{"compound": "an O vacancy near the interface of HfO2/SiO2 on Si(001)", "system": "2.6 Å into the amorphous SiO2 from interface 4, the lower (001) face of Si against SiO2, at a site bonded to 2 Si", "method": "DFT-HSE06", "remark": "one site in one model; one charge is only metastable; includes a wider rearrangement of the stack; not converged with the cell's size; this method missed its lab check; includes rebonding", "ΔQ between the relaxed geometries of charge states +1 and 0 [amu^½ Å]": 17.2}
{"compound": "wurtzite zinc oxide", "space_group": "#186", "system": "vacancy on the O sublattice, net spin 0 μB at charge +2 and 1 μB at charge +1", "method": "DFT-HSE06", "remark": "one charge is never the lowest (negative U)", "mass-weighted atomic displacement between the relaxed +2 and +1 charge states [amu^½ Å]": 6.24, "largest atomic displacement between the +2 and +1 charge states [Å]": 0.38}
{"compound": "4H-silicon carbide", "system": "carbon divacancy, on the hexagonal site of C and the quasi-cubic site of C, net spin 1 μB at charge +3 and 0 μB at charge +2", "method": "DFT-HSE06", "remark": "the pair isn't bound at some charges", "mass-weighted atomic displacement between the relaxed +3 and +2 charge states [amu^½ Å]": 4.19, "largest atomic displacement between the +3 and +2 charge states [Å]": 0.66}
{"compound": "an N vacancy near the interface of Si2N2O on Si(001)", "system": "3.2 Å into the amorphous Si2N2O from interface 2, at a site bonded to 3 Si", "method": "DFT-HSE06", "remark": "one site in one model; a metastable level; this method missed its lab check; includes rebonding", "ΔQ between the relaxed geometries of charge states 0 and -1 [amu^½ Å]": 6.4}
{"compound": "sapphire (alumina)", "system": "Sb at the Al position, net spin 0 μB at charge +2 and 1 μB at charge +1", "method": "HISS", "remark": "one charge is never the lowest (negative U)", "mass-weighted atomic displacement between the relaxed +2 and +1 charge states [amu^½ Å]": 2.30, "largest atomic displacement between the +2 and +1 charge states [Å]": 0.20}
{"compound": "O vacancy in the near-interface region of amorphous Al2O3 on (001)-oriented bixbyite In2O3", "system": "1.9 Å into the amorphous Al2O3 from interface 2, at a site bonded to 3 Al", "method": "DFT-HSE06", "remark": "one site in one model; one charge is only metastable; a lower structure may be missing; this method missed its lab check; includes rebonding", "ΔQ between the relaxed geometries of charge states +2 and 0 [amu^½ Å]": 10.5}
{"compound": "near-interfacial V_O in an amorphous HfO2/InGaZn4O7 bilayer, both layers amorphous", "system": "6.6 Å into the amorphous InGaZn4O7 from interface 2, at a site bonded to 1 Ga + 1 In + 2 Zn", "method": "DFT-HSE06", "remark": "one site in one model; one charge is only metastable; the glass itself may hold the carrier; a lower structure may be missing; this method missed its lab check; includes rebonding", "ΔQ between the relaxed geometries of charge states +2 and 0 [amu^½ Å]": 20.9}
{"compound": "α-quartz SiO2", "space_group": "P3221", "system": "vacancy of O, net spin 0 μB at charge 0 and 1 μB at charge -1", "method": "HISS", "remark": "the same atoms are lower as another defect", "mass-weighted atomic displacement between the relaxed 0 and -1 charge states [amu^½ Å]": 4.47, "largest atomic displacement between the 0 and -1 charge states [Å]": 0.49}
{"compound": "monoclinic HZO (HfZrO4)", "space_group": "#7", "system": "Mn at the Hf position, net spin 4 μB at charge -1 and 5 μB at charge -2", "method": "DD-r2SCAN", "mass-weighted atomic displacement between the relaxed -1 and -2 charge states [amu^½ Å]": 2.77, "largest atomic displacement between the -1 and -2 charge states [Å]": 0.21}
{"compound": "wurtzite aluminum nitride", "system": "Ru at the Al position, net spin 1 μB at charge 0 and 2 μB at charge -1", "method": "DFT-r2SCAN", "remark": "the spin is unsure", "mass-weighted atomic displacement between the relaxed 0 and -1 charge states [amu^½ Å]": 0.95, "largest atomic displacement between the 0 and -1 charge states [Å]": 0.12}
{"compound": "baddeleyite (zirconia)", "system": "vacancy on the Zr sublattice, net spin 0 μB at charge 0 and 1 μB at charge -1", "method": "DFT-r2SCAN", "mass-weighted atomic displacement between the relaxed 0 and -1 charge states [amu^½ Å]": 5.18, "largest atomic displacement between the 0 and -1 charge states [Å]": 0.77}
{"compound": "β-Ga2O3", "space_group": "C2/m", "system": "As on O's site, on the O site with 3 Ga neighbours at a mean 1.87 Å, net spin 1 μB at charge +2 and 0 μB at charge +1, in a metastable form at charge +2", "method": "DFT-HSE06", "remark": "one charge is never the lowest (negative U)", "mass-weighted atomic displacement between the relaxed +2 and +1 charge states [amu^½ Å]": 2.94, "largest atomic displacement between the +2 and +1 charge states [Å]": 0.16}